First-principles data

The complex formed by hafnium incorporated on the zirconium sublattice and nitrogen incorporated on the oxygen sublattice in monoclinic zirconium oxide (charge +2, spin 1/2, on the O site with 3 Zr at a mean 2.09 Å, about C1 symmetry, nucleus: Zr with 7 O at 2.03 to 2.29 Å, 3.12 Å from the atom with the most spin) was studied in DD-PBE0 on HSE06 geometries, where its ⁹¹Zr quadrupole coupling constant CQ equals -34.7 MHz and its N↑ − N↓ in the atom's Voronoi cell equals 0.011 electrons. Within optB88-vdW//rev-vdW-DF2, SiH4* → SiH3* + H* on the Si-terminated NbSi2(10-12) surface with 3.9 N(CH3)2/nm² preadsorbed (1.53 nm² cell) (remark: the same calculation in rev-vdW-DF2 missed its lab check on clean surfaces' barriers; the layer rearranges into a higher form than its reference, and a lower one may exist) is found to have a reverse barrier referenced to the products adsorbed separately of 0.63 eV and a transition-state destabilisation relative to the clean surface, both energies referenced to the gas (positive = less stable) of 0.49 eV. An In atom (bonded to 6 O; 3.75 Å from the defect) at an O vacancy (charge +2; the missing O was bonded to 2 In and 1 Ga; nearest metals Ga at 2.2 Å, In at 2.3 Å, In at 2.4 Å, Zn at 3.0 Å and In at 3.0 Å) in amorphous phase of In-Ga-Zn-O with 4:1:1 cation stoichiometry was studied in DFT (r2SCAN) (remark: such values missed their lab check, which had only other elements; a learned potential made the glass; includes a lasting rearrangement of the glass; the sign means little, as η is near 1), where its quadrupole coupling constant C_Q of ¹¹⁵In equals 184 MHz and its quadrupolar asymmetry parameter ηQ equals 0.95. Within HSE06 on r2SCAN geometries, an O atom (neighbours Ga at 1.90 Å (which has 4 O), Zn at 2.04 Å (4 O), Ga at 2.08 Å (5 O), Zn at 2.09 Å (3 O); 2.98 Å from the defect) at an O vacancy holding one H (charge 0; as H on metal; the missing O was bonded to 4 Zn; nearest metals Zn at 1.5 Å, Zn at 1.6 Å, Zn at 1.8 Å, Zn at 2.4 Å and Zn at 3.5 Å) in amorphous ternary oxide containing gallium and zinc in a mole ratio of 1 to 2 (remark: a learned potential made the glass; this form is never the stable one in HSE06) is found to have a s-orbital spin population in the atom's PAW sphere of 0.006 electrons and an on-site p spin magnetisation within the PAW radius of 0.043 electrons. Within DFT (r2SCAN), an ordered alloy with Sb on 1 of 16 W sites in W (Im-3m) (neutral W15Sb cell of symmetry Pm-3m, in tension along [100], other stresses relaxed) is found to have a strain energy at 1% tensile strain of 1.7 meV atom⁻¹, a strain energy at 2.5% tensile strain of 10.1 meV atom⁻¹, a strain energy at 5% tensile strain of 37.5 meV atom⁻¹, a strain energy at 7.5% tensile strain of 78.2 meV atom⁻¹, a strain energy at 10% tensile strain of 128.3 meV atom⁻¹ and a strain energy at 12.5% tensile strain of 183.3 meV atom⁻¹. Within ωB97M-V//r2SCAN+rVV10, the ligand transfer F* + TiCl4 → Cl* + TiFCl3, which hands Cl to a top Al atom (originally bonded to 6 F; already with 2 Cl in place of as many F) on α-AlF3(01-12) at its sixfold-coordinated site (1.92 nm² cell) (remark: not checked against measurements) is found to have an E_ads before reaction (negative = bound) of -1.55 eV. the reaction Al(CH3CH(CH2)CH3)3* → Al(CH3CH(CH2)CH3)2* + CH3CH(CH2)CH3* on Al/Ni-terminated NiAl(110) precovered with 1.8 CH2CHCH2 per nm² (1.64 nm² cell) was studied in harmonic transition-state theory on rev-vdW-DF2 (remark: this method missed its lab check on clean surfaces' barriers; the barrier may be too high, as the path starts above the reactants' lowest state; the saddle has no imaginary mode on a rigid slab; the layer rearranges into a higher form than its reference, and a lower one may exist; any barrier to entering the layer is left out; may be too fast, as any rise to the separated fragments isn't counted), where its log10 of the reactive uptake coefficient at 300 °C, excluding site blocking by the layer equals -0.2. An O atom (bonded to 3 Hf at 1.99 to 2.19 Å; 2.2 Å from the defect's centre; 3.6 Å into the amorphous HfO2 from the electrode's outer plane) at interstitial F (1.7 Å into the amorphous HfO2 from the electrode's outer plane) in a stack of amorphous HfO2 film with TiN(001) top and bottom electrodes was studied in r2SCAN ΔSCF (remark: atoms' shifts narrowly missed their lab check; one small model of the interface; the stack has a lower, rebuilt form; includes a wider rearrangement of the stack; atoms move off their sites), where its XPS binding-energy shift of O 1s from the same atom's defect-free value equals -0.19 eV. Within PBEsol ΔSCF on r2SCAN+rVV10 geometries, an O atom (bonded to H and P; donating an H bond to O) of intact adsorbed BuPO3H2 on a-SiO2 (4.1 F/nm²) (coverage 0.69 per nm²) (remark: not checked against measurements; one small patch, and a learned potential made the glass; the surface is metastable, as it has a lower form) is found to have a core-level O 1s binding-energy shift (relative to O bonded to H and P in gaseous BuPO3H2) of 0.25 eV. Within RPBE on rescaled r2SCAN geometries, the Ti-Cl pair (Ti on Ru's site and Cl off-centre on a vacant Ru site) in Ru (P63/mmc) (96-site supercell, 3.50 Å apart, on lattice sites 3.79 Å apart, sharing 2 host neighbours, Cl beside 3 Ru) (remark: the same calculation in r2SCAN missed its lab check on indium's pairs in Cu and Ag; may include binding to the vacancy beside Cl) is found to have an Eb (positive if bound) of -0.048 eV. Within PBEsol ΔSCF on r2SCAN+rVV10 geometries, a surface Si atom (bonded to 3 N, and to C of the adsorbate; 0.2 Å below the adsorbate-free surface's top heavy atom) beside intact adsorbed hexafluorobutadiene on clean β-Si3N4(0001) surface (coverage 0.67 per nm²) (remark: its lab check passed, but had no case like this; the surface is metastable, as it has a lower form; at best metastable, as a reacted form is lower) is found to have a Si 2p3/2 BE (vs. E_vac of the adsorbate-free surface, one-point calibration to experiment) of 106.22 eV and a binding energy offset of the silicon 2p3/2 photoemission peak from the substrate's own peak of -0.51 eV. Within HSE06-D3(BJ)//r2SCAN+rVV10, the reaction In(CH3)3(g) → In(CH3)2* + CH3* (dissociative adsorption) at the two atoms of one dimer (bare As and bare As) on bare AlAs(001)-c(4×4)β (the dimer is the middle one of its block, 1.28 nm² cell) (remark: its k-points omit Γ, so the gap may be too wide) is found to have a calculated thin-slab Eg including surface states prior to reaction of 1.63 eV, a top of the slab's occupied states referenced to vacuum before the step of -5.55 eV and an E_LUMO of the slab vs. vacuum (before the step) of -3.92 eV.